formula; space group; method; volume per atom [Å3/atom]
MgSc2O; R-3m, No. 166; DFT-PBEsol; 16.9